Calculations on SrLu2F8 (C2/m, No. 12) with TASK yield an electron effective mass of 1.38 m_e. With r2SCAN+SOC, we obtain for Cd5SSeTe3 (Cm) an electron effective mass of 0.09 m_e. With HISS, we obtain for a sheet of Re2SSeTe2 (P-1) (2 layers) an electron effective mass of 1.72 m_e. Calculations on Cs4Au4I7Br5 (Cmm2, No. 35) with r²SCAN yield an electron effective mass of 0.12 m_e. With GGA-PBEsol, we obtain for Mg2Nb2O7 (C2/m) an electron effective mass of 1.88 m_e. With rVV10, we obtain for a freestanding sheet of InGa5Se5S (Cm, No. 8) (2 layers thick) an electron effective mass of 0.14 m_e. Calculations on Sn2PtS6 (C2/m) with r2SCAN+D3(BJ) yield an electron effective mass of 0.47 m_e. Calculations on BaAlSnH (P3m1) with DFT-LDA yield an electron effective mass of 0.33 m_e. With r2SCAN+rVV10, we obtain for a freestanding sheet of MoTe2 (P-6m2, No. 187) (4 layers thick) (remark: doubtful) an electron effective mass of 0.53 m_e. With HISS, we obtain for CsCdAs (P4/nmm, No. 129) an electron effective mass of 0.24 m_e. Calculations on SiBiTe3 (R-3) with MS1 yield an electron effective mass of 0.15 m_e. With TM, we obtain for a sheet of CoI3 (R-3) (1 layer) (remark: doubtful) an electron effective mass of 7.33 m_e. With DFT-LDA, we obtain for Be2ZnCd2SSe4 (Cm) an electron effective mass of 0.14 m_e. With GGA-PBEsol, we obtain for Cs2AgAuBr3Cl3 (Fmm2, No. 42) an electron effective mass of 0.23 m_e. With vdW-DF-cx, we obtain for a freestanding sheet of Ga4TeSeS2 an electron effective mass of 0.21 m_e. With TASK, we obtain for BeZnCuGaS4 (I-4) (remark: doubtful) an electron effective mass of 0.96 m_e. With GGA-PBEsol, we obtain for K2HfH6 (P-62m, No. 189) an electron effective mass of 1.29 m_e. Calculations on a freestanding sheet of C3NH5Br (P-1, No. 2) (2 layers thick) with r2SCAN+D3(BJ) (remark: doubtful) yield an electron effective mass of 2.87 m_e. Calculations on Be2SiCN4 (I-4) with GGA-PBEsol yield an electron effective mass of 0.38 m_e. With GGA-PBEsol, we obtain for NaSr3PbB3N6 (R-3m, No. 166) an electron effective mass of 0.60 m_e. With EV93, we obtain for MgCdZnS3 (P6_3mc, No. 186) an electron effective mass of 0.23 m_e. With GGA-PBEsol, we obtain for MgAgCl3 (R-3, No. 148) an electron effective mass of 0.32 m_e. Calculations on Fr3HBr2 (P-3m1, No. 164) with GGA-PBEsol yield an electron effective mass of 0.41 m_e. Calculations on LiBaGaP2 (C2/m, No. 12) with HISS+SOC yield an electron effective mass of 0.34 m_e.